1. BaSr2As6 (Cmmm): r2SCAN+rVV10 unsigned quadrupole coupling constant (QCC) of Sr 24.6 MHz, Sr NQR frequency ν_NQR (highest line) 4.05 MHz
2. TiGeMoO6 (P-31c): r2SCAN+U per-atom electron population of the occupied Ti(3d) states 1.8, occupied Ti 3d band center relative to the valence band maximum -4.25 eV, per-atom electron population of the occupied Ge(4s) states 0.6, occupied Ge 4s band center relative to the valence band maximum -8.54 eV, per-atom electron population of the occupied Ge(4p) states 0.9, occupied Ge 4p band center relative to the valence band maximum -5.77 eV
3. VCa7N6 (Pbcn): DFT-r2SCAN E above hull 83 meV atom⁻¹, cohesive energy (E_coh) 4.55 eV/atom, D_calc 3.11 g/cc
4. MgFe4P4O16 (P-1): DFT-HSE06 calculated minimum direct band gap 1.27 eV
5. Ni2CaK3F9 (P-3m1): r2SCAN+U total magnetic moment per atom 0.00 μ_B/atom
6. C20H14N4O4 (P-1): r2SCAN+rVV10 45 component of the elastic stiffness tensor in Voigt notation -1.1 GPa, 46 component of the elastic stiffness tensor in Voigt notation -1.8 GPa, 56 component of the elastic stiffness tensor in Voigt notation 0.3 GPa
7. Al2Cu2NbTa (Amm2): DFT-r2SCAN Re(ε) at 633 nm -3.3, imaginary part of the dielectric function at 633 nm 22
8. Zn2Mn (P-62m): DFT-r2SCAN formation energy per atom -0.10 eV/atom